* gaseous 4-NCC6H4NH2, name: 4-aminobenzonitrile: G0W0@ωB97X-D3(BJ)//ωB97X-D3(BJ) vertical ionization energy from occupied level 1 (counted from the HOMO, degenerate levels as one) 8.5 eV, vertical ionization energy from occupied level 2 (counted from the HOMO, degenerate levels as one) 9.8 eV, vertical ionization energy from occupied level 3 (counted from the HOMO, degenerate levels as one) 11.4 eV, vertical ionization energy from occupied level 4 (counted from the HOMO, degenerate levels as one) 12.0 eV, vertical ionization energy from occupied level 5 (counted from the HOMO, degenerate levels as one) 12.7 eV, vertical ionization energy from occupied level 6 (counted from the HOMO, degenerate levels as one) 13.0 eV
* In2O3 in the amorphous state, O atom (bonded to 4 In; 3.62 Å from the defect) at interstitial H (charge -1; as a hydroxyl; nearest metals In at 2.6 Å, In at 2.7 Å, In at 2.8 Å, In at 2.8 Å and In at 2.9 Å): LAK on r²SCAN geometries (remark: such values missed their lab check; a learned potential made the glass; metals trap two of the electrons, and in HSE06 such forms are almost never as stable as charge +1; includes a lasting rearrangement of the glass) ¹⁷O QCC (C_Q) -1.59 MHz
* regular O atom (as a self-trapping site) near the interface of amorphous Al2O3 on amorphous InGaZn4O7, 3.0 Å into the amorphous Al2O3 from interface 1, at a site bonded to 2 Al, Fermi level at the VBM of amorphous InGaZn4O7: r²SCAN (remark: one site in one model; not checked against measurements) energy to form charge state 0 from the neutral as-built site 0.00 eV
* amorphous mixed oxide of indium, gallium and zinc in the atomic proportions 4:1:1, hydroxyl's O at interstitial H (charge +1): r²SCAN with half a core hole (remark: such values missed their lab check; a learned potential made the glass; some sites aren't minima in HSE06; some sites include a lasting rearrangement of the glass) site-averaged O K-edge XANES onset energy (30 sites, 0.25 Mb cross-section criterion, 1 eV broadening, energy scale aligned with the measured ZnO peak) 533.28 eV, 30-site minimum of the O K-shell photoabsorption threshold E_th (0.25 Mb crossing, 1 eV smearing, calibrated to the experimental ZnO peak position) 532.54 eV, highest site-resolved O K-edge NEXAFS onset (30 sites, threshold of 0.25 Mb, spectra broadened by 1 eV and calibrated to the experimental peak of ZnO) 534.29 eV, standard deviation (1σ) of the O K-edge absorption onset over 30 sites 0.42 eV, mean O K-edge NEXAFS onset of the 4 sites having 2 In as bonded neighbours (threshold of 0.25 Mb, spectra broadened by 1 eV and calibrated to the experimental peak of ZnO) 533.01 eV, mean O K-edge onset energy of the 4 sites coordinated by 2 In and 1 Ga (at a cross section of 0.25 Mb, 1 eV broadening, aligned to the experimental ZnO peak) 533.45 eV
* gaseous Ge(dmamp)2, name: bis(1-dimethylamino-2-methyl-2-propoxo)germanium: G0W0@ωB97X-D3(BJ)//ωB97X-D3(BJ) vertical ionization energy from occupied level 7 (counted from the HOMO, degenerate levels as one) 10.9 eV, vertical ionization energy from occupied level 8 (counted from the HOMO, degenerate levels as one) 12.0 eV, vertical ionization energy from occupied level 9 (counted from the HOMO, degenerate levels as one) 12.0 eV, vertical ionization energy from occupied level 10 (counted from the HOMO, degenerate levels as one) 12.6 eV, vertical ionization energy from occupied level 11 (counted from the HOMO, degenerate levels as one) 12.6 eV, vertical ionization energy from occupied level 12 (counted from the HOMO, degenerate levels as one) 13.1 eV
* bond cleavage in HCHO* yielding HCO* and H* on the (110) facet of Mo after preadsorption of 2.3 C5H4Et per nm², slab cell with a surface area of 1.75 nm²: rev-vdW-DF2 d(C–H) at the transition state for the bond being cleaved 1.58 Å, imaginary frequency of the transition state (magnitude, rigid slab) 900 cm⁻¹, net adsorbate charge at the transition state from Bader analysis -1.24 e, zero-point energy contribution to the forward activation barrier -0.13 eV
* otherwise uncovered (10-10) surface of GaN, reaction B(C2H5)3(g) + NH2* → NH(B(C2H5)2)* + C2H6(g) (exchange with a surface group; the two bonds swap partners) at a surface Ga atom, H* on an N next to the site, 1.32 nm² cell: r²SCAN+rVV10 (remark: not checked against measurements) reaction barrier starting from an intermediate, E_act 1.18 eV, TS energy vs. separated reactants -0.88 eV, reverse activation energy from the adsorbed products 1.21 eV
* vacuum-separated Hf0.5Zr0.5O2 (111) slab containing 5 cation planes and constructed from the non-centrosymmetric orthorhombic structure (space group Pca2_1), polar axis c, Hf and Zr in alternate planes, with 1 × (O replaced by N on the positive face and H⁺ added on the negative face) per 45 Å² cell: r²SCAN+rVV10 (remark: not checked against measurements; sensitive to the arrangement of H) vacuum level difference between the polar faces (positive minus negative) 0.50 eV, IE shift vs. bare film (from bulk E_v, avg. of both faces) -0.66 eV
* C2H4/Ge(100)-(2×1)-H (one H bonded to each dimer atom), coverage 0.78 per nm², reacted: C2H5 (with H from the surface, on Ge): r²SCAN+rVV10 (remark: not checked against measurements; other products may be lower) reactive adsorption energy relative to the gas-phase molecule (negative = exothermic) -1.53 eV
* bulk InSb (F-43m) in which 3.12% of the antimony sites are occupied by sulfur (impurity density 4.5×10²⁰ cm⁻³), ordered neutral dopants, r2SCAN+rVV10 lattice parameters of the pristine host, spin-orbit coupling neglected: r²SCAN (remark: the same calculation in HSE06 missed its lab check; the sampled k-points may miss some valleys) electron optical effective mass 0.183 mₑ, unscreened Drude plasma energy 1.84 eV
* TiSi (Pnma), Pd migration by the vacancy mechanism, on Ti's site, paired with a vacancy of Ti, axes b < c < a, rich limits set by the pure elements or spontaneous vacancies, ignoring other compounds: r²SCAN (remark: this method missed its lab check; diffusion in real samples may be far faster) activation energy for diffusion including vacancy formation in the titanium-rich limit 6.24 eV, activation energy for diffusion including vacancy formation in the silicon-rich limit 4.63 eV
* monoclinic ZrO2 (P21/c), C on O's site next to Si on Zr's site, charge +3, spin 1/2, on the O site with 3 Zr at a mean 2.09 Å, about C1 symmetry, nucleus: Zr with 7 O at 2.05 to 2.46 Å, 3.21 Å from the atom with the most spin: PBEsol on HSE06 geometries (remark: the isotropic part is numerically unsure by about 3 MHz; the isotropic part lacks core polarization) isotropic component of the ⁹¹Zr hyperfine tensor -28.5 MHz
* HfO2 (Pca21), Al on Hf's site next to interstitial H, charge +1, spin 1/2, about C1 symmetry, nucleus: Hf with 7 O at 2.08 to 2.28 Å, 3.46 Å from the atom with the most spin: r²SCAN on HSE06 geometries (remark: a lower, rearranged state exists; the electron may be partly the host's own; the isotropic part lacks core polarization) isotropic hyperfine coupling constant of ¹⁷⁷Hf -11.3 MHz, ¹⁷⁷Hf anisotropic hyperfine parameter b (A∥ = a + 2b) -0.29 MHz
* GaAlAs2 (P-4m2) with Zn on 3.12% of the Al sites (3.4×10²⁰ cm⁻³), ordered alloy, periodic array of neutral dopants, at the undoped r2SCAN lattice, no spin-orbit coupling: TASK on r²SCAN geometries (remark: not checked against measurements) calculated undoped host band gap 1.992 eV
* diamond cubic Si (Fd-3m, No. 227), oxygen–gold complex (O_i–Au_Si), most favourable atomic arrangement for each defect charge: r²SCAN lowest principal value of the force dipole tensor at defect charge q = 0 (positive when it dilates the crystal) 0.1 eV, middle principal value of the elastic dipole tensor P_ij at q = 0 (positive = expands the crystal) 4.6 eV, P_1 in the 0 charge state (elastic dipole principal values ordered P_1 ≥ P_2 ≥ P_3, positive for dilatation of the crystal) 19.8 eV
* amorphous gallium zinc oxide with an atomic Ga:Zn ratio of 5:1, Ga atom (bonded to 4 O; 3.36 Å from the defect) at interstitial H (charge +1; as a hydroxyl; nearest metals Ga at 2.4 Å, Ga at 2.5 Å, Ga at 2.9 Å, Ga at 3.1 Å and Zn at 3.3 Å): LAK on r²SCAN geometries (remark: such values missed their lab check; a learned potential made the glass; the sign means little, as η is near 1) quadrupole interaction constant C_Q of the ⁷¹Ga nucleus 18.8 MHz
* MgZnO2 (Pmc21) with Ga on 12.5% of the Zn sites (2.6×10²¹ cm⁻³), ordered alloy, periodic array of neutral dopants, at the undoped r2SCAN lattice: r²SCAN (remark: not checked against measurements) (E_F − E_CBM)_SOC − (E_F − E_CBM)_noSOC for the rigid-band pristine host with the same number of electrons -0.001 eV
* bare w-ZnO(10-10), surface Zn atom (bonded to 3 O, and to Br of the adsorbate; level with the adsorbate-free surface's top heavy atom; Zn-O 1.94 to 2.08 Å, Zn-adsorbate Br 2.43 Å) beside reacted HBr (split into Br (on Zn) and H (on O)), surface coverage 0.75 nm⁻²: HSE06 ΔSCF on r²SCAN+rVV10 geometries (remark: its lab check passed, but had no case like this; other products may be lower) E_B(Zn 2p3/2) − E_B(substrate Zn 2p3/2) 0.90 eV
* tetragonal TaAs (I41md, No. 109), freestanding 1.17 nm thick membrane with (001) surface orientation, made, 8 atomic planes, asymmetric terminations, upper face ending in Ta and carrying ordered N adatoms at a coverage of 8.4 nm⁻², 300 K, in-plane transport along the less conducting <100> axis, site-projected within atomic spheres: r²SCAN ballistic conductance projected onto the N adsorbate, normalized to the total 9.1 %, proportion of the total ballistic conductance G_bal in atomic plane 1 from the top (a plane of tantalum) 13.7 %, proportion of the total ballistic conductance G_bal in atomic plane 2 from the top (a plane of arsenic) 6.9 %, proportion of the total ballistic conductance G_bal in atomic plane 3 from the top (a plane of tantalum) 19.7 %, proportion of the total ballistic conductance G_bal in atomic plane 4 from the top (a plane of arsenic) 3.9 %, proportion of the total ballistic conductance G_bal in atomic plane 5 from the top (a plane of tantalum) 17.2 %
* gas-phase dissociation ScCl2(NEt2) → ScCl(NEt2) + Cl: r²SCAN-D4//ωB97X-D3(BJ) (remark: not checked against measurements) bond dissociation energy D_0 5.30 eV
* cubic Y2O3 (Ia-3, No. 206), titanium-for-yttrium substitution, charge 0, spin 1/2, on the Y site with 6 O at a mean 2.28 Å, about S6 symmetry, nucleus: Ti with 6 O at 2.14 to 2.16 Å, part of the defect and with the most spin: PBEsol on HSE06 geometries (remark: not checked against measurements) ⁴⁷Ti QCC -23.9 MHz
* atomic I adsorbed on Al-terminated γ-TiAl(110) precovered with 7.3 I per nm², slab cell with a surface area of 1.37 nm²: RPBE//rev-vdW-DF2 (remark: the same calculation in rev-vdW-DF2 missed its lab check on clean surfaces; the surface itself rearranges; the layer has a lower arrangement that the search missed; the search may have missed a lower arrangement of the layer; may include a further rebuilding of the surface) surface binding energy of the adsorbate, E_b (negative if bound) -1.07 eV
* an extra Au atom in amorphous Al2O3, charge -1, mean over cells' lowest sites: r²SCAN (remark: a learned potential made the glass) Bader charge of Au -0.81 e, M_tot 0.0 μB
* intermediate for Si-N bond breaking in wet etching of SiBN by aqueous OH⁻ (cluster model SiF3-NHBH2), 3 further explicit waters, etchant at 1 mol/L, associative path; at this point: adduct: B3LYP-D4/C-PCM Si–N(leaving group) distance 1.762 Å, Si-O bond length (entering group) 1.673 Å, bond angle between the newly attached and departing groups 122 degrees
* Ag substituting for Ru at the Σ3 (111)[1-10] symmetric tilt grain boundary in CsCl-type RuAl, 3.24 solute atoms per nm²: r²SCAN + Landauer transport (remark: this method missed its lab check on pure metals' clean boundaries; the solute hardly binds there; the solute's site lies off the boundary plane; may not be converged) solute-induced increase in specific grain boundary resistance 0.17 fΩ m², RA product 1.67 fΩ m², mean electron reflectance 69.9 %, Landauer–Büttiker conductance per unit area 0.4178 ×10¹⁵ S/m²
* amorphous mixed oxide of indium, gallium and zinc in the atomic proportions 1:1:4, Zn atom (bonded to 4 O; 3.71 Å from the defect) at an O vacancy with one H 3.4 Å away (charge -1; as H on metal; the missing O was bonded to 1 Ga and 2 Zn; the metals nearest to the vacant site are Zn at 1.6 Å, Zn at 1.7 Å, Zn at 2.1 Å, Zn at 2.2 Å and Zn at 3.3 Å): r²SCAN (remark: not checked against measurements; a learned potential made the glass; it may ionize in a larger cell; metals trap two of the electrons, and in HSE06 such forms are almost never as stable as charge +1; includes a lasting rearrangement of the glass; without the cell's charged background, about 0.2 eV higher per unit of positive charge; with the core hole its sign may differ) initial-state Zn 1s binding energy relative to the average for zinc in the defect-free film -0.47 eV, initial-state contribution to the Zn 1s binding energy shift, referenced to the same atom with no defect present -0.06 eV
* an O vacancy near the interface of SiO2 on Ge(001), 2.8 Å into the amorphous SiO2 from interface 2, at a site bonded to 2 Si, Fermi level at the VBM of Ge, against O2 molecules: HISS (remark: one site in one model; not converged with the cell's size; not checked against measurements) formation energy of the +2 charge state 7.62 eV
* α-AlF3(01-12) (CN = 5 site), ligand transfer F* + HI → I* + HF, which hands I to a top Al atom (originally bonded to 5 F), 1.92 nm² slab cell: ωB97M-V//r²SCAN+rVV10 (remark: not checked against measurements) binding energy of the reactant on the surface before reaction (negative if bound) -0.80 eV, energy of reaction between the separated reactants and the separated products 0.49 eV
* clean β-Ga2O3(010) surface, surface Ga atom (bonded to 3 O, and to N of the adsorbate; 0.1 Å below the adsorbate-free surface's top heavy atom) beside the adsorbed product of the step NH3 → NH2* + H* (NH3 dissociates at a bond to H), surface coverage 0.73 nm⁻²: r²SCAN on r²SCAN+rVV10 geometries (remark: the surface is metastable, as it has a lower form; the product may have lower forms) initial-state Bader charge of Ga (no core hole) 1.86 e, QTAIM charge of Ga in the presence of the core hole, including the hole's charge 2.24 e
* oxygen interstitial near the interface between monoclinic HfO2(001) and amorphous SiO2, 2.1 Å into the monoclinic HfO2 from interface 1, bonded to 1 O at charge +2, bonded to 1 Hf + 2 Si at charge -2, Fermi level at the VBM of monoclinic HfO2, against O2 molecules: HSE06 (remark: one site in one model; its depth differs with its charge; not checked against measurements) formation energy of the +1 charge state -0.52 eV
* amorphous mixed oxide of indium, gallium and zinc in the atomic proportions 1:1:2, O atom (bonded to 2 Ga and 2 Zn at 1.96 to 2.07 Å), pristine, quenched model 7: r²SCAN (remark: such values missed their lab check; a learned potential made the glass) ¹⁷O QCC (C_Q) 3.40 MHz, EFG asymmetry parameter η 0.34
* hexagonal WC (P-6m2, No. 187), WC-type crystal, [10-11] tensile test, cell otherwise free to relax: r²SCAN W-C bond length (most elongated bond of this type) under a tensile strain of 12.5% 2.554 Å, W-C bond length (most elongated bond of this type) under a tensile strain of 13.8% 2.610 Å, W-C bond length (most elongated bond of this type) under a tensile strain of 15% 2.664 Å